First-principles data

crystal & space group & case & method & remark & result \\
\hline
Sr₅Ti₂N₆ & C2/c & Tm_Sr, site 8f at 0.16 0.38 0.72, in the growth that favours it most & r²SCAN with HSE06 band edges & further charges may be stable & E_form (EF at midgap) 0.46 eV \\
Sm(111) surface & Fm3̄m & Sm-terminated, with Sm beneath & r2SCAN & - & tensile surface stress τ averaged over in-plane directions 0.6 N/m \\
YB4 & P4/mbm & (100) surface, ending in YB over B & r2SCAN & - & γ_surf 2.60 J/m2 \\
anatase TiO₂ & - & C_O & r²SCAN with HSE06 band edges & further charges may be stable & ZPL (h⁺ capture at q = -2) 2.65 eV; lattice reorganization energy λ (h⁺ capture, initial q = -2) 0.72 eV; average phonon energy for hole capture in charge state -2 75 meV; Huang–Rhys factor S (lower bound, hole capture, q = -2) 9.7; crossing-point barrier for nonradiative multiphonon hole capture by the center in charge state -2 1.28 eV; peak emission energy Eem for hole capture at charge -2 (if radiative) 1.92 eV \\
wurtzite GaN & P6₃mc & Vac_Ga-Ge_Ga complex & r2SCAN & - & (+1/0) thermodynamic transition level above the valence band edge 0.42 eV; (0/−1) thermodynamic transition level above the valence band edge 1.01 eV; (−1/−2) thermodynamic transition level above the valence band edge 1.43 eV \\
MgZnS2 & Pmc21 & (010) surface, ending in ZnS over MgS, from the bulk band edges & HSE06 & - & ionization energy 7.36 eV \\
Ca₂Ge₃O₈ & C2/m & Ca_Ge, site 4h at 0 0.26 0.5 & r²SCAN with HSE06 band edges & further charges may be stable & zero-phonon line (ZPL) for electron capture at q = -1 3.06 eV; dFC (electron capture, initial charge state -1) 1.35 eV; average phonon energy ⟨ħω⟩ for electron trapping at a defect of charge -1 64 meV; HR factor S, lower limit (e⁻ capture, charge state -1) 21.2; classical activation energy for non-radiative electron capture by a centre of charge -1 0.53 eV; Eem (radiative e⁻ capture, initial charge -1) 1.70 eV \\
Ca₃Co₄P₄(211) surface & I4̄3m & terminated by Ca (out of CaCoP), with P beneath & r2SCAN & - & work function 2.69 eV \\